Q: What does r2SCAN+rVV10 give for GaAs(110) + 11.8 H/nm² (adsorbed on the bare surface) (surface unit cell of 1.35 nm²) (remark: a rebuilt layer, which a real surface needn't reach; from a provisional projection)?
A: The average As-Ga back-bond ICOHP before surface modification (bonds that stay intact, surface As that receives 1 added H) is -5.16 eV and the post-modification mean ICOHP of surviving back bonds to Ga at surface As bonded to 1 added H is -4.90 eV.